Simulation summary

- Ti$_2$TaB$_6$ (No. 191): DFT (r2SCAN) shear modulus μ 258 GPa, Young's modulus E 592 GPa
- Zr$_2$Ta$_2$Os$_3$Zn (No. 166): DFT (r2SCAN) shear modulus μ 72.9 GPa, Young's modulus E 194 GPa
- CuCr$_2$S$_3$Br (No. 166): r²SCAN+rVV10 shear modulus μ 40 GPa, Young's modulus E 103 GPa
- WC-type OsB: DFT (r2SCAN) shear modulus μ 233 GPa, Young's modulus E 579 GPa
- pure-silica chabazite (SiO$_2$) (No. 166): r²SCAN+rVV10 shear modulus μ 13 GPa, Young's modulus E 37 GPa; vs measured: SiO2 (amorphous): shear modulus = 31.4 GPa (296 K), Young's modulus = 70 GPa (bulk)
- ZrNb3Mn8 (P-4m2): DFT (r2SCAN) shear modulus μ 87 GPa, Young's modulus E 201 GPa
- Pb$_6$S$_5$ (No. 12): r²SCAN+rVV10 shear modulus μ 19 GPa, Young's modulus E 51 GPa
- Rb3Y2(AsO4)3 (Ia-3d): DFT (r2SCAN) shear modulus μ 41 GPa, Young's modulus E 106 GPa